DFT results

binary-encounter-Bethe (BEB) theory on Hartree-Fock orbitals with an ωB97M-V threshold run on gaseous Zr(MeCp)(OMe), name: methoxo(methylcyclopentadienyl)zirconium (remark: not checked against measurements; Hartree-Fock's electronic state may differ from DFT's) finished: total electron-impact ionization cross section at 50 eV = 22.1 Å², total electron-impact ionization cross section at 70 eV = 23.2 Å², total electron-impact ionization cross section at 100 eV = 22.4 Å², total electron-impact ionization cross section at 200 eV = 17.7 Å², total electron-impact ionization cross section at 500 eV = 10.4 Å², total electron-impact ionization cross section at 1000 eV = 6.30 Å²
rev-vdW-DF2 run on dissociation step *Al(CH3)3 → *Al(CH3)2 + *CH3 on F/Mo(110) with 7.1 F atoms per nm² already on the surface, 1.12 nm² cell (remark: this method missed its lab check on clean surfaces' barriers; the layer rearranges into a higher form than its reference, and a lower one may exist; no saddle, as the path falls straight to the products) finished: energy of the proposed path's top above the adsorbed reactant = 0.06 eV, energy of the proposed path's top relative to the gas-phase reactant = -1.41 eV
HSE06 run on oxygen-vacancy–hydrogen complex near the amorphous SiO2/amorphous InGaZnO4 interface (model no. 2), 3.2 Å into the amorphous InGaZnO4 from interface 1 (remark: one site in one model; the passivant doesn't stay bonded at the defect) finished: net spin moment (charge state +2) = 1 μB, length of the H atom's shortest bond, to O (charge state +2) = 0.973 Å, intrinsic atomic orbital (IAO) charge of the H atom (charge state +2) = 0.41 e, largest Hirshfeld spin of one atom, on Ga (charge state +2) = 0.36 μB
r2SCAN ΔSCF on HSE06 geometries run on SiO2/Si0.5Ge0.5(001) strained to Si, Ge atom (bonded to 1 B at 2.07 Å, 2 Si at 2.43 to 2.44 Å and 1 Ge at 2.44 Å; bonded to the added B; 2.0 Å into the Si0.5Ge0.5 from the interface) at a Si dangling bond (backed by two Si and one Ge, a centre of the Pb family) with B in place of the Si (charge -1; spin moment 1 μB; 1.1 Å into the Si0.5Ge0.5 from the interface) in a stack (remark: atoms' shifts narrowly missed their lab check; one small model of the interface; the alloy is an ordered stand-in; the mean of any spin-split line) finished: core-level Ge 2p binding-energy shift (relative to the mean line inside the Si0.5Ge0.5 without the defect) = -0.56 eV